First-principles data

r²SCAN molecular dynamics predicts that the N primary knock-on atom (PKA) in gallium nitride (P6$_3$mc, #186) (WZ, PKA coordinated by 4 Ga, 192 atoms, 0 K, [0.45 -1 0.55 0.56] recoil, 32° to a PKA→bonded neighbor vector, impact parameter b = 1.0 Å for Ga 1.6 Å downrange) has a maximum displacement of the primary knock-on atom after a recoil of 11.9 eV of 1.44 Å, a maximum displacement of the primary knock-on atom after a recoil of 14.3 eV of 1.73 Å, a maximum displacement of the primary knock-on atom after a recoil of 15.7 eV of 2.46 Å and a maximum displacement of the primary knock-on atom after a recoil of 17.2 eV of 2.87 Å.

r²SCAN molecular dynamics predicts that the W primary knock-on atom (PKA) in tungsten disulfide (2H polytype, 6-fold S-coordinated, 150-atom supercell at 0 K, r2SCAN+rVV10 lattice constants, recoil along [0.69 0.31 -1 -0.51], 31° from the nearest bond direction, impact parameter 1.2 Å to the S atom 2.1 Å ahead) has a maximum displacement of the primary knock-on atom after a recoil of 6.91 eV of 0.90 Å, a maximum displacement of the primary knock-on atom after a recoil of 11.9 eV of 1.77 Å, a maximum displacement of the primary knock-on atom after a recoil of 14.3 eV of 2.16 Å, a maximum displacement of the primary knock-on atom after a recoil of 15.7 eV of 2.52 Å and a maximum displacement of the primary knock-on atom after a recoil of 17.2 eV of 3.27 Å.

r²SCAN molecular dynamics gives a recoiling O atom in InGaZnO4 (layered, Ga/Zn-ordered structure, axes b < a < c, bonded to 2 Ga and 2 Zn, 182-atom cell at 0 K, kicked along [0.54 1 0.46], 52° from pointing at a bonded neighbour, on a line that passes 1.1 Å from the In atom 4.6 Å ahead) (remark: may be off, as a trajectory didn't conserve energy well) a maximum displacement of the primary knock-on atom after a recoil of 14.3 eV of 4.23 Å.